{"compound": "VCrBr6", "system": "sheet, on the lattice of VCrCl6", "method": "HSE06", "remark": "doubtful: the run may have ended in a false, metastable or unconverged electronic or spin state", "calculated bandgap [eV]": 0.00}
{"compound": "CdHg2Mg2Te5", "space_group": "I-4m2, no. 119", "system": "+3% biaxial strain in the (110) plane, other dimensions held", "method": "LDA", "CBM effective mass [m_0]": 0.04}